Simulation summary

With r2SCAN-D4//PBE0-D3(BJ), we obtain for the gas-phase reaction NiCl2(PH3) → NiCl2 + PH3 (remark: this method missed its lab check; a ground state's spin is unsure) a bond dissociation enthalpy at 298 K of 87.5 kJ mol⁻¹.
Calculations on the reaction Si-H* + RuCp2 → Si-Ru(C5H5)* + CpH (RuCp2 = bis(cyclopentadienyl)ruthenium) on 4H-SiC(0001), with one H on each top Si atom (0.98 nm² cell, gas at 10 Pa) with transition-state theory on r2SCAN+rVV10 (remark: this method missed its lab check on sticking probabilities; a higher saddle may lie on the way; on the hexagonally stacked one of this polytype's two terraces) yield an Arrhenius activation energy for reaction from the adsorbed state (250 °C) of 3.06 eV, a log10 of the pre-exponential factor for the reaction from the adsorbed state in s⁻¹ at 250 °C of 13.0, a log10(k/s⁻¹) from the adsorbed state at 250 °C of -16.5, a log10 of the reverse rate constant in s⁻¹ at 250 °C of 9.0 and a log10 of the fraction of impinging molecules that react at 250 °C of -29.8.
Calculations on an In atom (bonded to 5 O; to 4 O without the defect; 3.86 Å from the defect) at interstitial H (charge -1; as H on metal; nearest metals In at 1.8 Å, In at 2.3 Å, Zn at 2.4 Å, Zn at 3.0 Å and Zn at 3.1 Å) in amorphous 2:1:1 indium-gallium-zinc oxide with r2SCAN meta-GGA (remark: not checked against measurements; a learned potential made the glass; usually not the lowest form at this charge; without the cell's charged background, about 0.2 eV higher per unit of positive charge; with the core hole its sign may differ) yield an In 1s BE shift (initial state only) vs. mean In BE of the defect-free film of 0.22 eV and an initial-state contribution to the In 1s binding energy shift, referenced to the same atom with no defect present of -0.51 eV.
With HSE06 on r2SCAN+rVV10 geometries, we obtain for Ca and Ta co-doped wurtzite AlN (4.17% and 2.08% of cation sites, respectively) (stress-free, Al45Ca2TaN48 SQS supercell, one configuration) (remark: this method missed its lab check) a calculated E_gap (counting any defect levels) of 4.03 eV.
Calculations on a single F atom inserted into amorphous Ta4N5 (in one cell, at the most stable site, with nearby atoms Ta 2.23, Ta 2.26, N 2.44, Ta 2.65, Ta 2.73 Å away) with r2SCAN meta-GGA (remark: a learned potential made the glass) yield a fluorine vibrational wavenumber in the fixed host (lowest of three modes) of 202 cm-1, a ν2 of F (fixed host, ν1 ≤ ν2 ≤ ν3) of 271 cm-1 and a F vibrational frequency (frozen host, highest of three modes) of 368 cm-1.
With HSE06 on r2SCAN+rVV10 geometries, we obtain for zincblende Ga0.75Sc0.25N with 8.33% In cation substitution (stress-free, Ga32Sc12In4N48 SQS supercell, one configuration) (remark: not checked against measurements) an energy relative to the wurtzite phase of 57.6 meV per formula unit.
Calculations on the gas-phase reaction AsMe2(CF3) → AsMe2 + CF3 with r2SCAN-D4//PBE0-D3(BJ) yield a bond dissociation enthalpy at 298 K of 261.9 kJ mol⁻¹.
Calculations on a Na_Hf center in monoclinic hafnium dioxide (charge -2, spin 1/2, about C1 symmetry, nucleus: O with 1 O at 2.15 Å and 4 Hf at 2.19 to 2.31 Å, 2.15 Å from the atom with the most spin) with DD-PBE0 on HSE06 geometries (remark: this charge is never the stable one) yield an isotropic ¹⁷O HFCC of -65.3 MHz, a ¹⁷O anisotropic hfi parameter (A∥ − a)/2 of -45.5 MHz, an e²qQ/h for ¹⁷O of -4.22 MHz and an integrated spin magnetization in the atom's Voronoi volume of 0.274 electrons.
Calculations on gaseous SnH2(OMe2) (name: (dimethyl ether)dihydridotin) with ωB97X-D3(BJ) yield a ZPVE of 2.569 eV.
With r2SCAN+rVV10, we obtain for MoO2Cl2 adsorbed on a full inhibitor layer of (dimethylamino)trimethylsilane (bound by SiMe3(NMe2) + H* → SiC3H9* + C2H7N; 2.5 per nm²), less one molecule per cell, on a-Si2N2O with mixed termination (1.7 NH2 + 3.4 OH + 3.4 NH per nm²) (cell footprint 1.18 nm²) (remark: not checked against measurements; one patch of a glass that a learned potential made; the slab has a lower form) a molecular adsorption energy (negative if bound) of -1.17 eV.
With LAK, we obtain for a stack of amorphous SiO2 between Pt(111) electrodes (interface 2) (remark: one small model of the interface; run without spin; the same calculation in HSE06 failed its lab check) a ΦBn = EC(oxide) − EF(metal) of 3.38 eV.
Calculations on the dissociation of adsorbed CH3C(CH2)NC into adsorbed CH3C(CH)NC and H on Ni(111) with rev-vdW-DF2 yield a C-H bond length in the transition state (breaking bond) of 1.66 Å, a TS imaginary mode frequency with a frozen slab (absolute value) of 884 cm-1, a net Bader charge on the adsorbate in the activated complex of -0.62 e and a zero-point energy correction to the forward activation energy of -0.15 eV.
With RPBE, we obtain for Al–Ti vacancy pair in Al3Ti (titanium trialuminide) [I4/mmm] (D0₂₂ phase) (remark: the same calculation in r2SCAN missed its lab check on diffusion in compounds) an effective defect formation energy in the stoichiometric compound at 300 °C of 3.09 eV.
Calculations on an O atom (in ClMoO2; bonded to Mo; accepting an H bond from O; one of 2 alike) of the adsorbed product of the step O-H* + MoO2Cl2 → O-MoO2Cl* + HCl on (111)-oriented TiN with O on every N site of the next growth layer and H attached to one of every three such O atoms (areal coverage of 1.08 per square nanometer) with PBEsol ΔSCF on r2SCAN+rVV10 geometries (remark: its lab check passed, but had no case like this; an idealized termination; the product may have lower forms) yield an EB(O 1s) (EF = 0, calibrated to one experimental line) of 530.56 eV.
With rev-vdW-DF2, we obtain for W(110) with adsorbed W(CH3)Br a longest C–H bond in the adsorbed species of 1.15 Å.
With r2SCAN meta-GGA, we obtain for a Zn atom (neighbours O at 1.92, 1.97, 2.01 and 2.45 Å; nearest metal Zn at 2.93 Å; 3.8 Å from the defect) at an O vacancy holding one H (charge 0; as H on metal; the missing O was bonded to 2 Ga and 1 Zn; nearest metals Zn at 1.8 Å, Ga at 1.8 Å, Ga at 2.4 Å, Ga at 3.0 Å and Ga at 3.3 Å) in amorphous Ga-Zn oxide (Ga:Zn = 2:1) (remark: a learned potential made the glass; this form is never the stable one in HSE06) a s-orbital spin population in the atom's PAW sphere of -0.003 electrons, a p spin population ρp inside the atom's PAW sphere of -0.002 electrons and a local d spin magnetization in the PAW sphere of 0.002 electrons.
With harmonic transition-state theory on rev-vdW-DF2, we obtain for the dissociation of adsorbed HCO into adsorbed CO and H on Ru(0001) (remark: this method missed its lab check on barriers; no saddle, as the path falls straight to the products) a log10 kf(200 °C) in s⁻¹ of 13.0, a log10 kf(300 °C) in s⁻¹ of 13.1, a log10 kf(400 °C) in s⁻¹ of 13.1 and a log10 kb (s⁻¹ per site, unit coverages) at 300 °C of 2.3.
With HSE06-D3(BJ)//r2SCAN+rVV10, we obtain for the reaction C5H7O2* + H2O → Hacac + OH* at a full inhibitor layer of acetylacetone (enol) (bound by Hacac + NH2* → C5H7O2* + NH3; 3.4 per nm²) on non-crystalline Si3N4 with 4.3 surface NH2 and 4.3 surface NH per square nanometer (cell footprint 1.16 nm²) (remark: r2SCAN+rVV10 missed its lab check on layers' densities and losses; its edge-sharing tetrahedra may be unusually reactive; one patch of a glass that a learned potential made; the slab has a lower form) a reaction energy with the products still adsorbed, referenced to the separated reactants of -0.81 eV, an E(separated products) − E(separated reactants) of -0.24 eV and a ΔE_des (gaseous product) of 0.57 eV.
Calculations on the gas-phase reaction SnCl2(NH3) → SnCl2 + NH3 with a collision-limit estimate on CCSD(T)//PBE0-D3(BJ) (remark: not checked against measurements) yield a common logarithm of an upper bound on the high-pressure-limit rate constant in s⁻¹ at 200 °C of 7.5, a common logarithm of an upper bound on the high-pressure-limit rate constant in s⁻¹ at 300 °C of 9.1 and a common logarithm of an upper bound on the high-pressure-limit rate constant in s⁻¹ at 400 °C of 10.2.
With r2SCAN+rVV10//PBE0-D3(BJ), we obtain for the gas-phase reaction Al(N(CH3)2)2Cp → Al(N(CH3)2)2 + Cp (remark: not checked against measurements) a molar reaction enthalpy at 298 K of 303.9 kJ mol⁻¹.
With PBEsol ΔSCF on r2SCAN geometries, we obtain for a Ti_B center in zinc-blende boron monoarsenide (charge +1, atom: B with 4 As at 2.07 to 2.11 Å and 1 Ti at 2.70 Å, 2.7 Å from the defect) (remark: such values missed their lab check, which had only other elements) a B 1s core-electron binding energy shift (ΔCEBE) relative to the pristine lattice of 0.57 eV.
Calculations on LiRuGa2 [Fm-3m] ((110) top surface, current along [1-10], single crystal with fully diffuse surfaces) with r2SCAN + a Boltzmann size-effect model (remark: not checked against measurements; its bulk resistivity comes from a calculation that missed its lab check) yield a 295 K resistivity of a 5 nm-thick film of 30.2 μΩ-cm, a 295 K resistivity of a 10 nm-thick film of 26.5 μΩ-cm and a 295 K resistivity of a 20 nm-thick film of 24.8 μΩ-cm.
With rev-vdW-DF2, we obtain for NF3(ads) on clean Pt(111) (coverage 0.94 per nm², reacted: split into NF (on Pt) and 2 × F (on Pt), 2 F-N bonds opened) (remark: the same calculation in r2SCAN+rVV10 missed its lab check; other products may be lower) an energy change on reactive adsorption of the gas-phase molecule (negative if exothermic) of -1.52 eV.
With r2SCAN meta-GGA, we obtain for Al_Ir-V_Ir pair in IrAl [Pm-3m] (remark: this method missed its lab check on diffusion in compounds) a migration barrier of 3.94 eV and an Em relative to the lowest metastable minimum on the path of 3.16 eV.
Calculations on the surface reaction CH3CH(ads) + O(ads) → CH2CH(ads) + OH(ads) on Mo(110) with rev-vdW-DF2 (remark: this method missed its lab check) yield an activation energy relative to the separately adsorbed reactants of 1.30 eV.
Calculations on gaseous WSF2 (name: difluorosulfidotungsten) with ωB97M-V without VV10//ωB97X-D3(BJ) yield a total dipole moment of 0.79 D.
Calculations on the O-site F dopant in amorphous InGaZnO (In/Ga/Zn = 2/1/3) (O site, pre-defect nearest-neighbor distances 2.05 Å (In), 2.16 Å (Zn), 2.28 Å (In), 2.29 Å (In)) with HSE06 (relaxed in HSE06) (remark: a learned potential made the glass; not checked against measurements; one site in one model; the ion has left its site, so it's more like an interstitial near a neutral vacancy) yield a transition level (1+/1-) below Ec of -1.28 eV.
With rev-vdW-DF2, we obtain for *AlH3 + *CoCl2 → *AlH3Cl + *CoCl on the mixed Al/Co-terminated CoAl(110) surface (remark: this method puts whole depositions too far uphill; the program warned about an electronic state) a ΔE of reaction with adsorbates at infinite separation of -0.36 eV.
Calculations on the gas-phase dissociation Hf(NH2)(NMe2)2 → Hf(NMe2)2 + NH2 with B2GP-PLYP-D3(BJ)//ωB97X-D3(BJ) (remark: not checked against measurements) yield a bond strength (BDE, 0 K) of 4.26 eV.
Calculations on CoBr2 [P-3m1] with RPBE//rev-vdW-DF2 (remark: not checked against measurements; open d shells are described poorly without a U) yield a harmonic-phonon reaction free energy for formation from solid Co and Br2 gas (200 °C, 1 bar) of -0.067 eV per atom, a harmonic-phonon reaction free energy for formation from solid Co and Br2 gas (300 °C, 1 bar) of -0.018 eV per atom and a harmonic-phonon reaction free energy for formation from solid Co and Br2 gas (400 °C, 1 bar) of 0.030 eV per atom.
With r2SCAN meta-GGA, we obtain for an O atom (bonded to 1 Ga and 3 Zn; 3.56 Å from the defect) at an O vacancy (charge 0; the missing O was bonded to 4 Zn; nearest metals Zn at 1.6 Å, Zn at 1.7 Å, Zn at 1.7 Å, Zn at 1.9 Å and Zn at 3.7 Å) in amorphous oxide of Ga and Zn in the atomic ratio 1:5 (remark: such values missed their lab check; a learned potential made the glass) a ¹⁷O QCC (C_Q) of -3.03 MHz and an EFG asymmetry parameter η of 0.66.
Calculations on the loss of H⁻ from MoH2F4 on gas-phase electron attachment to leave neutral MoHF4 with B2GP-PLYP-D3(BJ)//ωB97X-D3(BJ) (remark: not checked against measurements) yield a thermodynamic threshold (T = 0 K) of 0.99 eV.